Formula & Symmetry & System & Theory & Remark & Result \\
\hline
rhombohedral W2Si3C5 & R3m & - & BLYP & - & density of states within about 0.4 eV of the Fermi energy 0.292 states/eV per atom \\
rhombohedral InSbTe3 & R3m & two-dimensional crystal, 3-layer stack & PBE+D3(BJ) & doubtful & work function φ 4.47 eV \\